{"compound": "anatase TiO2", "space_group": "I41/amd", "system": "N on O's site next to N on O's site, charge -1, spin 1/2, about C1 symmetry, nucleus: Ti with 5 O at 1.92 to 2.00 Å and 1 N at 1.97 Å, 1.97 Å from the atom with the most spin", "method": "DFT-HSE06", "remark": "this charge is never the stable one", "⁴⁷Ti isotropic hyperfine coupling constant [MHz]": 4.01, "⁴⁷Ti anisotropic hyperfine coupling b (A∥ = a + 2b) [MHz]": 0.25, "net unpaired spin inside the atomic Voronoi polyhedron [electrons]": -0.014, "atomic s spin population ρs (PAW sphere) [electrons]": -0.001, "p contribution to the site's PAW-sphere spin magnetisation [electrons]": -0.002, "d-projected spin magnetization within the atom's PAW sphere [electrons]": -0.017}
{"compound": "HfO₂", "space_group": "No. 29", "system": "complex formed by aluminum replacing hafnium and titanium replacing hafnium, charge 0, spin 1/2, about C1 symmetry, nucleus: Ti with 7 O at 1.84 to 2.70 Å, part of the defect, 2.7 Å from the atom with the most spin", "method": "r2SCAN on HSE06 geometries", "remark": "transition-metal guests' couplings missed their lab check; a lower, rearranged state exists; the electron may be partly the host's own; in a test radical the isotropic part was over 25% off the all-electron value", "⁴⁷Ti isotropic hyperfine coupling constant [MHz]": 1.53, "⁴⁷Ti anisotropic hyperfine coupling b (A∥ = a + 2b) [MHz]": -0.06}
{"compound": "hafnon (HfSiO₄)", "system": "complex formed by titanium replacing hafnium and an oxygen vacancy defect, charge -2, spin 1, about Cs symmetry, nucleus: Ti with 6 O at 2.21 to 2.55 Å, part of the defect and with the most spin", "method": "DD-PBE0 on HSE06 geometries", "remark": "transition-metal guests' couplings missed their lab check; much of the isotropic part may be the PAW potential's error; the orbital term is left out, and may be large", "⁴⁷Ti isotropic hyperfine coupling constant [MHz]": 37.1}